Calculated properties

| crystal | space group | system | functional | result |
|---|---|---|---|---|
| ordered CdSe0.6Te0.4 | No. 44 | biaxial ε∥ = +0.8%, (010) plane | DFT-PBEsol | volume 30.7 Å³ per atom |
| O7Sr2V2 | No. 12 | with the lattice vectors of Ba2V2O7 | DFT-r2SCAN | mean distance to the nearest neighbour 1.876 Å; mean distance from the Sr site to its 6 nearest neighbours 2.640 Å |
| IrLiSnZr | No. 216 | - | DFT (LDA) | computed smallest direct gap 1.954 eV |
| As2Ba2Mg2O | No. 139 | - | DFT-PBEsol | lowest optical phonon at the zone centre (negative if imaginary) 68.84 cm⁻¹ |
| Ba3As5PN8O6 | P1 | - | DFT-HSE06 | formation energy -0.99 eV per atom |
| Pb4Mg2S3Se3 | C2/m | - | DFT-HSE06 | computed smallest direct gap 1.139 eV |
| TiNi2Al3 | P4/mmm | - | DFT-HSE06 | density of states within about 0.2 eV of the Fermi level 0.300 states/eV per atom |
| TiW2Mo2C5 | P3m1 | - | r2SCAN+SOC | density of states within about 0.2 eV of the Fermi level 0.308 states/eV per atom; largest spin moment on one atom 0.434 μB; largest orbital moment on one atom, in size 0.017 μB |
| HfSSe | No. 156 | under 1 GPa pressure | HSE06+D3(BJ) | volume 21.9 Å³ per atom |
| P5Y | No. 11 | uniaxial strain ε = -0.8% along [010] | r2SCAN+D3(BJ)-ATM | volume 20.1 Å³ per atom |
| Rh2Ta | No. 63 | biaxial ε∥ = -3.6%, (010) plane | r2SCAN+SOC | density of states within about 0.2 eV of the Fermi level 0.669 states/eV per atom; energy relative to the unstrained cell 49.54 meV/atom; mean in-plane stress, positive in tension -14.81 GPa |
| Ag2CaO4 | I41/a | - | N12 | formation energy -0.89 eV per atom |